Relaxed structures from a DFT study of a neutral Bi atom on Si's site in clean Si(001)-2×1, with its top layer of Ge

They can include metastable forms and reference structures, such as a clean host or a free molecule. Learned potentials proposed many of the starting structures, and made any amorphous part.

A slab (BiGe16H32Si207, net moment 1 μB), relaxed in r2SCAN+rVV10 with the first 64 atoms held:
256
Lattice="15.3748 0 0 0 15.3748 0 0 0 32.5" pbc="T T F"
H 1.133 1.922 6
H 2.711 1.922 6
H 4.977 1.922 6
H 6.554 1.922 6
H 8.82 1.922 6
H 10.398 1.922 6
H 12.664 1.922 6
H 14.242 1.922 6
H 1.133 5.766 6
H 2.711 5.766 6
H 4.977 5.766 6
H 6.554 5.766 6
H 8.82 5.766 6
H 10.398 5.766 6
H 12.664 5.766 6
H 14.242 5.766 6
H 1.133 9.609 6
H 2.711 9.609 6
H 4.977 9.609 6
H 6.554 9.609 6
H 8.82 9.609 6
H 10.398 9.609 6
H 12.664 9.609 6
H 14.242 9.609 6
H 1.133 13.453 6
H 2.711 13.453 6
H 4.977 13.453 6
H 6.554 13.453 6
H 8.82 13.453 6
H 10.398 13.453 6
H 12.664 13.453 6
H 14.242 13.453 6
Si 0 1.922 6.968
Si 3.844 1.922 6.968
Si 7.687 1.922 6.968
Si 11.531 1.922 6.968
Si 0 5.766 6.968
Si 3.844 5.766 6.968
Si 7.687 5.766 6.968
Si 11.531 5.766 6.968
Si 0 9.609 6.968
Si 3.844 9.609 6.968
Si 7.687 9.609 6.968
Si 11.531 9.609 6.968
Si 0 13.453 6.968
Si 3.844 13.453 6.968
Si 7.687 13.453 6.968
Si 11.531 13.453 6.968
Si 0 0 8.327
Si 3.844 0 8.327
Si 7.687 0 8.327
Si 11.531 0 8.327
Si 0 3.844 8.327
Si 3.844 3.844 8.327
Si 7.687 3.844 8.327
Si 11.531 3.844 8.327
Si 0 7.687 8.327
Si 3.844 7.687 8.327
Si 7.687 7.687 8.327
Si 11.531 7.687 8.327
Si 0 11.531 8.327
Si 3.844 11.531 8.327
Si 7.687 11.531 8.327
Si 11.531 11.531 8.327
Si 1.922 0.002 9.68
Si 5.765 0 9.688
Si 9.609 0 9.681
Si 13.453 0 9.688
Si 1.922 3.844 9.681
Si 5.765 3.844 9.687
Si 9.609 3.844 9.682
Si 13.453 3.844 9.687
Si 1.922 7.687 9.681
Si 5.766 7.687 9.687
Si 9.609 7.687 9.682
Si 13.453 7.687 9.687
Si 1.922 11.529 9.68
Si 5.765 11.531 9.687
Si 9.609 11.531 9.681
Si 13.453 11.531 9.688
Si 1.922 1.923 11.037
Si 5.765 1.922 11.049
Si 9.609 1.922 11.038
Si 13.454 1.922 11.049
Si 1.922 5.766 11.037
Si 5.765 5.766 11.049
Si 9.609 5.766 11.038
Si 13.454 5.765 11.049
Si 1.922 9.608 11.037
Si 5.765 9.609 11.049
Si 9.609 9.609 11.038
Si 13.454 9.609 11.049
Si 1.922 13.453 11.03
Si 5.764 13.453 11.048
Si 9.609 13.453 11.036
Si 13.454 13.453 11.048
Si 0.007 1.923 12.403
Si 3.837 1.923 12.403
Si 7.693 1.921 12.402
Si 11.525 1.922 12.402
Si 0.008 5.765 12.402
Si 3.836 5.766 12.402
Si 7.693 5.766 12.402
Si 11.525 5.766 12.402
Si 0.007 9.608 12.403
Si 3.836 9.608 12.403
Si 7.693 9.609 12.402
Si 11.525 9.61 12.402
Si 0.012 13.453 12.397
Si 3.832 13.453 12.397
Si 7.694 13.453 12.4
Si 11.525 13.453 12.4
Si 7.693 -0.001 13.76
Si 11.519 0 13.76
Si 0.014 3.845 13.763
Si 3.834 3.846 13.762
Si 7.699 3.843 13.761
Si 11.526 3.844 13.761
Si 0.009 7.685 13.762
Si 3.83 7.686 13.763
Si 7.693 7.687 13.761
Si 11.52 7.688 13.761
Si 0.019 11.533 13.757
Si 3.83 11.533 13.757
Si 7.699 11.531 13.76
Si 11.525 11.532 13.76
Si 0.013 15.373 13.757
Si 3.825 15.373 13.757
Si 1.919 0.002 15.146
Si 1.925 3.845 15.146
Si 5.767 3.844 15.1
Si 9.613 3.841 15.139
Si 13.458 3.844 15.102
Si 1.919 7.686 15.146
Si 5.761 7.687 15.102
Si 9.606 7.69 15.139
Si 13.451 7.687 15.1
Si 1.925 11.529 15.146
Si 5.762 11.537 15.09
Si 9.613 11.533 15.139
Si 13.463 11.539 15.092
Si 5.756 15.367 15.092
Si 9.606 15.373 15.139
Si 13.456 15.369 15.09
Si 5.752 1.913 16.437
Si 13.466 1.912 16.439
Si 5.753 9.619 16.439
Si 13.467 9.618 16.437
Si 5.761 13.451 16.45
Si 13.458 13.455 16.45
Si 1.922 1.925 16.517
Si 9.609 1.921 16.507
Si 1.922 5.766 16.517
Si 5.763 5.764 16.455
Si 9.609 5.765 16.503
Si 13.455 5.767 16.455
Si 1.922 9.606 16.517
Si 9.61 9.61 16.507
Si 1.922 13.453 16.512
Si 9.609 13.453 16.51
Si 3.876 1.92 17.847
Si 7.641 1.903 17.819
Si 11.575 1.901 17.82
Si 15.343 1.924 17.847
Si 3.875 5.765 17.849
Si 7.662 5.762 17.837
Si 11.556 5.769 17.838
Si 15.343 5.766 17.849
Si 3.876 9.607 17.847
Si 7.643 9.63 17.82
Si 11.578 9.628 17.819
Si 15.343 9.611 17.847
Si 7.654 13.449 17.836
Si 3.872 13.453 17.843
Si 11.565 13.457 17.836
Si 15.346 13.453 17.843
Si 15.347 0 19.203
Si 3.878 3.844 19.209
Si 7.587 3.823 19.176
Si 11.597 3.826 19.168
Si 15.306 3.847 19.212
Si 3.913 7.684 19.212
Si 7.622 7.705 19.167
Si 11.632 7.708 19.176
Si 15.341 7.687 19.209
Si 3.871 11.531 19.203
Si 7.626 11.535 19.207
Si 11.566 11.538 19.195
Si 15.312 11.533 19.206
Si 3.907 15.373 19.206
Si 7.652 15.368 19.195
Si 11.592 15.371 19.207
Si 9.592 3.615 20.332
Si 9.626 7.915 20.332
Si 1.942 0 20.472
Si 1.903 3.839 20.47
Si 1.941 7.692 20.47
Si 1.902 11.532 20.472
Si 9.6 11.562 20.466
Si 9.618 15.344 20.466
Si 13.477 -0.001 20.653
Si 5.743 3.839 20.679
Si 13.425 3.844 20.676
Si 5.794 7.687 20.675
Si 13.475 7.692 20.679
Si 5.742 11.532 20.653
Si 13.429 11.535 20.653
Si 5.79 15.37 20.653
Si 9.617 1.85 21.83
Si 1.925 1.921 21.813
Si 1.922 5.766 21.797
Bi 9.61 5.765 21.844
Si 1.919 9.611 21.813
Si 9.602 9.681 21.829
Si 1.922 13.453 21.812
Si 9.609 13.453 21.821
Si 5.766 13.451 22.047
Si 13.453 13.454 22.047
Si 5.77 1.91 22.055
Si 13.457 1.916 22.051
Si 5.745 5.765 22.083
Si 13.474 5.766 22.083
Si 5.762 9.615 22.051
Si 13.449 9.621 22.055
Si 3.767 1.79 23.315
Si 11.454 1.807 23.304
Si 0.083 2.048 23.312
Si 7.773 2.025 23.316
Si 0.109 5.632 23.311
Si 3.735 5.898 23.31
Si 3.761 9.483 23.312
Si 11.445 9.506 23.315
Si 0.077 9.74 23.315
Si 7.764 9.724 23.304
Si 0.078 13.322 23.31
Si 7.764 13.311 23.311
Si 3.766 13.583 23.31
Si 11.455 13.595 23.311
Si 7.579 5.639 23.596
Si 11.64 5.891 23.596
Ge 2.906 3.838 24.129
Ge 0.938 7.692 24.129
Ge 2.906 11.534 24.123
Ge 10.586 11.557 24.12
Ge 8.633 15.348 24.12
Ge 0.938 15.37 24.123
Ge 10.661 3.836 24.235
Ge 8.56 7.695 24.231
Ge 11.002 0.011 24.918
Ge 0.531 3.838 24.926
Ge 3.313 7.692 24.926
Ge 0.53 11.533 24.923
Ge 8.217 11.52 24.919
Ge 3.314 15.372 24.923
Ge 8.255 3.748 24.998
Ge 10.964 7.783 24.997

A slab (BiGe16H32Si207, net moment 1 μB), relaxed in r2SCAN+rVV10 with the first 64 atoms held:
256
Lattice="15.3748 0 0 0 15.3748 0 0 0 32.5" pbc="T T F"
H 1.133 1.922 6
H 2.711 1.922 6
H 4.977 1.922 6
H 6.554 1.922 6
H 8.82 1.922 6
H 10.398 1.922 6
H 12.664 1.922 6
H 14.242 1.922 6
H 1.133 5.766 6
H 2.711 5.766 6
H 4.977 5.766 6
H 6.554 5.766 6
H 8.82 5.766 6
H 10.398 5.766 6
H 12.664 5.766 6
H 14.242 5.766 6
H 1.133 9.609 6
H 2.711 9.609 6
H 4.977 9.609 6
H 6.554 9.609 6
H 8.82 9.609 6
H 10.398 9.609 6
H 12.664 9.609 6
H 14.242 9.609 6
H 1.133 13.453 6
H 2.711 13.453 6
H 4.977 13.453 6
H 6.554 13.453 6
H 8.82 13.453 6
H 10.398 13.453 6
H 12.664 13.453 6
H 14.242 13.453 6
Si 0 1.922 6.968
Si 3.844 1.922 6.968
Si 7.687 1.922 6.968
Si 11.531 1.922 6.968
Si 0 5.766 6.968
Si 3.844 5.766 6.968
Si 7.687 5.766 6.968
Si 11.531 5.766 6.968
Si 0 9.609 6.968
Si 3.844 9.609 6.968
Si 7.687 9.609 6.968
Si 11.531 9.609 6.968
Si 0 13.453 6.968
Si 3.844 13.453 6.968
Si 7.687 13.453 6.968
Si 11.531 13.453 6.968
Si 0 0 8.327
Si 3.844 0 8.327
Si 7.687 0 8.327
Si 11.531 0 8.327
Si 0 3.844 8.327
Si 3.844 3.844 8.327
Si 7.687 3.844 8.327
Si 11.531 3.844 8.327
Si 0 7.687 8.327
Si 3.844 7.687 8.327
Si 7.687 7.687 8.327
Si 11.531 7.687 8.327
Si 0 11.531 8.327
Si 3.844 11.531 8.327
Si 7.687 11.531 8.327
Si 11.531 11.531 8.327
Si 1.922 0.002 9.68
Si 5.765 0 9.688
Si 9.609 0 9.681
Si 13.453 0 9.688
Si 1.922 3.844 9.681
Si 5.766 3.844 9.687
Si 9.609 3.844 9.682
Si 13.453 3.844 9.687
Si 1.922 7.687 9.681
Si 5.765 7.687 9.687
Si 9.609 7.687 9.682
Si 13.453 7.687 9.687
Si 1.922 11.529 9.68
Si 5.765 11.531 9.688
Si 9.609 11.531 9.681
Si 13.453 11.531 9.688
Si 1.922 1.923 11.037
Si 5.765 1.922 11.049
Si 9.609 1.922 11.038
Si 13.454 1.922 11.049
Si 1.922 5.766 11.037
Si 5.765 5.766 11.049
Si 9.609 5.766 11.038
Si 13.454 5.766 11.049
Si 1.922 9.608 11.037
Si 5.765 9.609 11.049
Si 9.609 9.609 11.038
Si 13.454 9.609 11.049
Si 1.922 13.453 11.03
Si 5.764 13.453 11.048
Si 9.609 13.453 11.036
Si 13.454 13.453 11.048
Si 0.007 1.923 12.403
Si 3.836 1.923 12.403
Si 7.693 1.921 12.402
Si 11.525 1.922 12.402
Si 0.008 5.766 12.402
Si 3.836 5.766 12.402
Si 7.693 5.765 12.402
Si 11.525 5.766 12.402
Si 0.007 9.608 12.403
Si 3.836 9.609 12.403
Si 7.693 9.61 12.402
Si 11.525 9.61 12.402
Si 0.011 13.453 12.397
Si 3.832 13.453 12.397
Si 7.694 13.453 12.4
Si 11.525 13.453 12.4
Si 3.83 -0.001 13.757
Si 7.699 -0.001 13.76
Si 11.525 -0.001 13.76
Si 0.009 3.845 13.762
Si 3.83 3.846 13.763
Si 7.693 3.843 13.761
Si 11.52 3.844 13.761
Si 0.014 7.686 13.763
Si 3.834 7.686 13.762
Si 7.699 7.687 13.761
Si 11.526 7.688 13.761
Si 0.013 11.532 13.757
Si 3.825 11.534 13.757
Si 7.693 11.532 13.76
Si 11.519 11.532 13.76
Si 0.018 15.372 13.757
Si 1.925 0.002 15.146
Si 1.919 3.845 15.146
Si 5.761 3.844 15.102
Si 9.606 3.841 15.139
Si 13.451 3.844 15.1
Si 1.925 7.686 15.146
Si 5.767 7.688 15.099
Si 9.613 7.69 15.139
Si 13.458 7.687 15.102
Si 1.919 11.529 15.146
Si 5.756 11.539 15.092
Si 9.605 11.533 15.139
Si 13.456 11.537 15.09
Si 5.762 15.369 15.09
Si 9.613 15.373 15.139
Si 13.463 15.367 15.092
Si 5.752 1.912 16.438
Si 13.467 1.913 16.436
Si 5.752 9.618 16.436
Si 13.466 9.619 16.438
Si 1.922 1.925 16.518
Si 9.61 1.92 16.508
Si 1.922 5.766 16.517
Si 5.763 5.767 16.455
Si 9.609 5.766 16.503
Si 13.455 5.764 16.455
Si 1.922 9.606 16.518
Si 9.609 9.611 16.508
Si 1.922 13.453 16.511
Si 5.761 13.455 16.451
Si 9.609 13.453 16.509
Si 13.457 13.451 16.451
Si 3.876 1.924 17.847
Si 7.642 1.9 17.82
Si 11.578 1.903 17.819
Si 15.343 1.92 17.846
Si 3.875 5.766 17.849
Si 7.662 5.769 17.837
Si 11.556 5.763 17.837
Si 15.344 5.765 17.849
Si 3.876 9.611 17.846
Si 7.64 9.628 17.819
Si 11.576 9.63 17.82
Si 15.343 9.607 17.847
Si 11.564 13.449 17.836
Si 3.872 13.454 17.843
Si 7.654 13.457 17.836
Si 15.347 13.452 17.843
Si 3.871 0.001 19.203
Si 3.913 3.847 19.212
Si 7.622 3.825 19.167
Si 11.632 3.823 19.176
Si 15.34 3.844 19.209
Si 3.878 7.688 19.209
Si 7.586 7.708 19.176
Si 11.597 7.705 19.168
Si 15.306 7.684 19.212
Si 3.907 11.533 19.206
Si 7.653 11.537 19.196
Si 11.592 11.535 19.208
Si 15.347 11.53 19.203
Si 7.626 15.371 19.207
Si 11.566 15.368 19.196
Si 15.311 15.373 19.206
Si 9.626 3.616 20.332
Si 9.592 7.914 20.333
Si 1.901 0.001 20.472
Si 1.94 3.839 20.469
Si 1.903 7.693 20.469
Si 1.943 11.531 20.472
Si 9.618 11.561 20.467
Si 9.6 15.345 20.467
Si 5.793 3.844 20.676
Si 13.475 3.839 20.679
Si 5.743 7.692 20.679
Si 13.425 7.687 20.676
Si 5.79 11.535 20.653
Si 13.477 11.533 20.653
Si 5.741 15.373 20.653
Si 13.429 15.37 20.652
Si 1.919 1.922 21.814
Si 9.602 1.851 21.832
Si 1.922 5.766 21.795
Bi 9.61 5.765 21.841
Si 1.925 9.611 21.814
Si 9.617 9.68 21.832
Si 1.922 13.453 21.81
Si 9.609 13.453 21.819
Si 5.766 13.454 22.047
Si 13.452 13.452 22.047
Si 5.762 1.916 22.052
Si 13.449 1.91 22.055
Si 5.746 5.765 22.082
Si 13.473 5.766 22.083
Si 5.77 9.621 22.055
Si 13.457 9.615 22.052
Si 0.077 1.787 23.316
Si 7.765 1.807 23.305
Si 11.447 2.029 23.317
Si 3.761 2.051 23.313
Si 3.735 5.635 23.308
Si 0.109 5.895 23.308
Si 0.082 9.479 23.313
Si 7.772 9.503 23.317
Si 3.767 9.743 23.316
Si 11.454 9.724 23.305
Si 3.765 13.326 23.309
Si 11.454 13.314 23.31
Si 0.079 13.579 23.309
Si 7.765 13.592 23.31
Si 11.638 5.642 23.595
Si 7.581 5.89 23.595
Ge 2.906 -0.001 24.123
Ge 0.938 3.835 24.128
Ge 2.905 7.695 24.128
Ge 0.938 11.531 24.123
Ge 8.631 11.554 24.119
Ge 10.588 15.353 24.12
Ge 8.561 3.834 24.236
Ge 10.659 7.698 24.237
Ge 8.22 0.009 24.916
Ge 3.313 3.843 24.926
Ge 0.531 7.687 24.926
Ge 3.314 11.537 24.923
Ge 10.999 11.523 24.916
Ge 0.53 15.368 24.923
Ge 10.967 3.752 25
Ge 8.252 7.779 25

A slab (BiGe16H32Si207, net moment 1 μB), relaxed in r2SCAN+rVV10 with the first 64 atoms held:
256
Lattice="15.3748 0 0 0 15.3748 0 0 0 32.5" pbc="T T F"
H 1.133 1.922 6
H 2.711 1.922 6
H 4.977 1.922 6
H 6.554 1.922 6
H 8.82 1.922 6
H 10.398 1.922 6
H 12.664 1.922 6
H 14.242 1.922 6
H 1.133 5.766 6
H 2.711 5.766 6
H 4.977 5.766 6
H 6.554 5.766 6
H 8.82 5.766 6
H 10.398 5.766 6
H 12.664 5.766 6
H 14.242 5.766 6
H 1.133 9.609 6
H 2.711 9.609 6
H 4.977 9.609 6
H 6.554 9.609 6
H 8.82 9.609 6
H 10.398 9.609 6
H 12.664 9.609 6
H 14.242 9.609 6
H 1.133 13.453 6
H 2.711 13.453 6
H 4.977 13.453 6
H 6.554 13.453 6
H 8.82 13.453 6
H 10.398 13.453 6
H 12.664 13.453 6
H 14.242 13.453 6
Si 0 1.922 6.968
Si 3.844 1.922 6.968
Si 7.687 1.922 6.968
Si 11.531 1.922 6.968
Si 0 5.766 6.968
Si 3.844 5.766 6.968
Si 7.687 5.766 6.968
Si 11.531 5.766 6.968
Si 0 9.609 6.968
Si 3.844 9.609 6.968
Si 7.687 9.609 6.968
Si 11.531 9.609 6.968
Si 0 13.453 6.968
Si 3.844 13.453 6.968
Si 7.687 13.453 6.968
Si 11.531 13.453 6.968
Si 0 0 8.327
Si 3.844 0 8.327
Si 7.687 0 8.327
Si 11.531 0 8.327
Si 0 3.844 8.327
Si 3.844 3.844 8.327
Si 7.687 3.844 8.327
Si 11.531 3.844 8.327
Si 0 7.687 8.327
Si 3.844 7.687 8.327
Si 7.687 7.687 8.327
Si 11.531 7.687 8.327
Si 0 11.531 8.327
Si 3.844 11.531 8.327
Si 7.687 11.531 8.327
Si 11.531 11.531 8.327
Si 1.922 0 9.682
Si 5.765 0 9.686
Si 9.609 0 9.682
Si 13.453 0 9.683
Si 1.922 3.843 9.682
Si 5.766 3.843 9.687
Si 9.609 3.843 9.682
Si 13.453 3.843 9.687
Si 1.922 7.687 9.682
Si 5.765 7.687 9.687
Si 9.609 7.687 9.682
Si 13.453 7.687 9.687
Si 1.922 11.532 9.682
Si 5.766 11.532 9.687
Si 9.609 11.532 9.682
Si 13.453 11.532 9.687
Si 1.922 1.921 11.039
Si 5.766 1.921 11.048
Si 9.609 1.921 11.039
Si 13.453 1.918 11.044
Si 1.921 5.765 11.038
Si 5.766 5.765 11.048
Si 9.61 5.765 11.038
Si 13.453 5.766 11.047
Si 1.921 9.61 11.038
Si 5.766 9.609 11.048
Si 9.61 9.61 11.038
Si 13.453 9.609 11.047
Si 1.922 13.454 11.039
Si 5.766 13.454 11.048
Si 9.609 13.454 11.039
Si 13.453 13.456 11.044
Si 0.003 1.917 12.399
Si 3.839 1.92 12.403
Si 7.693 1.919 12.403
Si 11.528 1.917 12.399
Si 0.005 5.764 12.402
Si 3.838 5.764 12.401
Si 7.693 5.764 12.402
Si 11.526 5.765 12.402
Si 0.005 9.61 12.402
Si 3.838 9.611 12.401
Si 7.693 9.61 12.402
Si 11.526 9.61 12.402
Si 0.003 13.458 12.399
Si 3.839 13.455 12.403
Si 7.692 13.455 12.403
Si 11.528 13.458 12.399
Si 0.012 0 13.766
Si 3.838 0 13.766
Si 7.699 0 13.766
Si 11.525 0 13.766
Si 0 3.837 13.754
Si 3.832 3.842 13.761
Si 7.694 3.842 13.76
Si 11.526 3.839 13.755
Si 0.009 7.687 13.761
Si 3.835 7.688 13.759
Si 7.702 7.687 13.759
Si 11.527 7.688 13.761
Si 0 11.537 13.754
Si 3.832 11.533 13.76
Si 7.694 11.532 13.76
Si 11.526 11.537 13.755
Si 1.927 0 15.146
Si 5.769 0 15.108
Si 9.611 0 15.146
Si 13.456 0 15.106
Si 1.911 3.83 15.128
Si 5.762 3.839 15.102
Si 9.613 3.831 15.128
Si 13.45 3.841 15.104
Si 1.924 7.687 15.138
Si 5.769 7.688 15.096
Si 9.614 7.687 15.139
Si 13.456 7.687 15.106
Si 1.911 11.545 15.128
Si 5.762 11.536 15.102
Si 9.613 11.544 15.128
Si 13.45 11.533 15.104
Si 5.766 5.767 16.447
Si 5.766 9.608 16.447
Si 1.922 1.922 16.514
Si 5.766 1.922 16.462
Si 9.609 1.922 16.514
Si 13.453 1.922 16.458
Si 1.902 5.75 16.487
Si 9.629 5.751 16.489
Si 13.454 5.764 16.456
Si 1.902 9.624 16.488
Si 9.629 9.624 16.489
Si 13.454 9.611 16.456
Si 1.922 13.453 16.514
Si 5.766 13.453 16.462
Si 9.609 13.453 16.514
Si 13.452 13.453 16.458
Si 11.559 1.924 17.846
Si 15.347 1.92 17.845
Si 3.854 5.724 17.808
Si 7.677 5.727 17.81
Si 11.563 5.76 17.846
Si 15.345 5.764 17.847
Si 7.677 9.648 17.811
Si 11.563 9.614 17.846
Si 15.345 9.61 17.848
Si 3.854 9.652 17.808
Si 3.873 13.454 17.85
Si 7.658 13.457 17.85
Si 11.558 13.451 17.845
Si 15.347 13.454 17.844
Si 3.874 1.921 17.85
Si 7.658 1.918 17.85
Si 3.677 7.688 19.06
Si 7.818 7.688 19.076
Si 3.87 0 19.214
Si 7.627 0 19.219
Si 11.554 0 19.2
Si 15.316 0 19.206
Si 3.898 3.839 19.223
Si 7.668 3.837 19.217
Si 11.593 3.842 19.211
Si 15.345 3.842 19.203
Si 11.582 7.687 19.199
Si 15.297 7.687 19.212
Si 3.898 11.537 19.222
Si 7.669 11.538 19.217
Si 11.593 11.533 19.211
Si 15.345 11.532 19.203
Si 1.901 0 20.481
Si 9.594 0 20.483
Si 1.932 3.838 20.484
Si 9.633 3.839 20.487
Si 1.86 7.688 20.51
Si 9.648 7.687 20.504
Si 1.932 11.537 20.483
Si 9.633 11.536 20.487
Si 13.427 -0.001 20.641
Si 5.741 0 20.668
Si 5.791 3.794 20.664
Si 13.478 3.843 20.655
Bi 5.734 7.687 20.716
Si 13.429 7.687 20.659
Si 13.478 11.531 20.655
Si 5.791 11.582 20.664
Si 1.918 1.92 21.824
Si 9.611 1.919 21.825
Si 1.931 5.75 21.832
Si 9.608 5.755 21.828
Si 1.931 9.625 21.833
Si 9.608 9.62 21.829
Si 1.919 13.456 21.822
Si 9.612 13.456 21.824
Si 13.452 1.914 22.035
Si 13.452 5.765 22.047
Si 13.452 9.61 22.047
Si 13.452 13.46 22.035
Si 5.766 1.898 22.076
Si 5.766 13.476 22.077
Si 5.78 5.532 22.259
Si 5.781 9.843 22.257
Si 0.066 1.783 23.306
Si 7.78 1.792 23.331
Si 3.753 2.049 23.328
Si 11.463 2.042 23.307
Si 11.456 5.638 23.317
Si 0.078 5.885 23.312
Si 0.077 9.487 23.313
Si 11.456 9.737 23.317
Si 3.753 13.325 23.328
Si 11.463 13.333 23.308
Si 0.067 13.59 23.305
Si 7.78 13.582 23.331
Si 3.718 5.595 23.395
Si 7.82 5.859 23.389
Si 7.82 9.514 23.388
Si 3.719 9.779 23.395
Ge 2.892 0 24.128
Ge 10.605 0.001 24.13
Ge 0.898 3.826 24.14
Ge 0.899 11.546 24.138
Ge 8.682 3.807 24.183
Ge 2.926 7.687 24.171
Ge 10.617 7.688 24.151
Ge 8.681 11.566 24.183
Ge 8.234 -0.001 24.934
Ge 11.061 3.831 24.927
Ge 0.539 7.685 24.909
Ge 11.06 11.545 24.927
Ge 0.519 15.373 24.92
Ge 3.252 3.8 24.979
Ge 8.245 7.686 24.97
Ge 3.253 11.575 24.978
